Computed values

monoclinic SrCu<sub>3</sub>S<sub>3</sub>O (Pm); r²SCAN; density 4.164 g/cm3; mean nearest-neighbour distance 2.177 Å; a 6.198 Å; lattice parameter b 4.041 Å; unit cell dimension c 6.936 Å; β (conventional cell) 116.3 degrees
rhombohedral In<sub>2</sub>Al<sub>5</sub>P<sub>3</sub>Bi<sub>4</sub> (R3m); r²SCAN; density 5.403 g/cm3; mean nearest-neighbour distance 2.571 Å; a 4.302 Å; unit cell dimension c 74.42 Å; mean distance between the bismuth site and the 4 closest atoms 2.733 Å
tetragonal ordered CaS<sub>0.5</sub>Te<sub>0.5</sub> (P4/mmm); HSE06; density 3.539 g/cm3; mean nearest-neighbour distance 3.041 Å; a 4.301 Å; unit cell dimension c 6.083 Å; mean distance between the calcium site and the 6 closest atoms 3.041 Å
hexagonal Al<sub>5</sub>Zn (P-6m2); r²SCAN; density 3.508 g/cm3; mean nearest-neighbour distance 2.794 Å; a 2.805 Å; unit cell dimension c 13.91 Å; mean distance between the aluminum site and the 12 closest atoms 2.821 Å
cubic SrInF<sub>6</sub> (Fm-3m); r²SCAN; density 2.930 g/cm3; mean nearest-neighbour distance 2.111 Å; a 8.952 Å; mean distance between the strontium site and the 6 closest atoms 2.407 Å
monoclinic RaCaBr<sub>4</sub> (C2/m); r²SCAN; density 4.553 g/cm3; mean nearest-neighbour distance 3.125 Å; average distance from Ca to its 8 nearest neighbors 3.162 Å
tetragonal LiCu<sub>2</sub>AsS<sub>4</sub> (I-42m); r²SCAN; density 3.722 g/cm3; mean nearest-neighbour distance 2.265 Å; a 5.449 Å; unit cell dimension c 10.14 Å; mean distance between the arsenic site and the 4 closest atoms 2.222 Å
GePtS3Se (C2/m); r²SCAN; density 5.907 g/cm3; mean nearest-neighbour distance 2.409 Å; a 11.95 Å; lattice parameter b 7.241 Å; unit cell dimension c 6.912 Å; β (conventional cell) 123.6 degrees
triclinic MgCd<sub>2</sub>S<sub>2</sub>Se (P1); HSE06; density 5.338 g/cm3; mean nearest-neighbour distance 2.688 Å; a 3.857 Å; lattice parameter b 6.692 Å; unit cell dimension c 10.21 Å; mean distance between the magnesium site and the 2 closest atoms 2.640 Å
orthorhombic ZrAlB<sub>4</sub> (Pmmm), 1/1 superlattice; r²SCAN; density 4.752 g/cm3; mean nearest-neighbour distance 1.985 Å; a 3.104 Å; lattice parameter b 3.422 Å; unit cell dimension c 5.312 Å; average distance from Zr to its 12 nearest neighbors 2.486 Å
Au2AgSn (Pm); PBEsol; density 13.46 g/cm3; mean nearest-neighbour distance 2.772 Å; a 3.229 Å; lattice parameter b 4.441 Å; unit cell dimension c 5.549 Å; β (conventional cell) 105.9 degrees
rhombohedral lithium aluminum disulfide (R-3m); r²SCAN; density 2.089 g/cm3; mean nearest-neighbour distance 2.296 Å; a 3.562 Å; unit cell dimension c 21.27 Å; mean distance between the lithium site and the 2 closest atoms 2.251 Å
trigonal Hf<sub>2</sub>SSe<sub>2</sub>Te (P3m1); r2SCAN+D3(BJ); density 7.160 g/cm3; mean nearest-neighbour distance 2.661 Å; a 3.771 Å; unit cell dimension c 12.70 Å; mean distance between the hafnium site and the 6 closest atoms 2.690 Å
monoclinic HgCl<sub>3</sub> (C2); PBEsol; density 4.056 g/cm3; mean nearest-neighbour distance 2.405 Å; mean distance between the chlorine site and the 2 closest atoms 2.431 Å
tetragonal YScCuAg (P4mm); r²SCAN; density 6.258 g/cm3; mean nearest-neighbour distance 2.888 Å; a 3.402 Å; unit cell dimension c 6.999 Å; mean distance between the copper site and the 13 closest atoms 3.079 Å
monoclinic AlGa<sub>3</sub>N<sub>3</sub>As (Cm); r²SCAN; density 5.370 g/cm3; mean nearest-neighbour distance 2.000 Å; a 12.54 Å; lattice parameter b 3.353 Å; unit cell dimension c 5.874 Å; β (conventional cell) 117.8 degrees